First-principles data

r2SCAN+rVV10 gives the etch step (*Si)2(*SiF)SiF + HF(g) → (*Si)2SiF2 + *SiHF (HF breaking the Si-Si dimer bond; biaxially strained by -2%) on Si(100)(2×1) with two F atoms per dimer (one on each Si) (1.14 nm² surface cell) a zero-point correction to the activation barrier (from the adsorbed state) of -0.07 eV, a zero-point correction to the transition-state energy (relative to the separated reactants) of -0.01 eV, a zero-point correction to the adsorption energy before reaction of 0.06 eV and a zero-point correction to the reaction energy (from the separated reactants to the product) of 0.05 eV.